{"formula": "beta-potassium borohydride", "case": "Si substitutional on B", "xc": "r²SCAN with HSE06 band edges", "emission width at 300 K (hole capture at charge 0) [eV]": 1.18}
{"formula": "Mg2CdS3", "sg": "Fdd2", "case": "Mg vacancy, site 8a at 0 0 0", "xc": "r²SCAN with HSE06 band edges", "remark": "further charges may be stable", "emission width at 300 K (electron capture at charge -1) [eV]": 0.44}